EuSeS (Cm) | r2SCAN (remark: doubtful: it includes the strain energy of another functional's geometry) | ΔH_mix relative to EuSe2 (Immm) and EuS2 (Immm) 15.51 meV atom⁻¹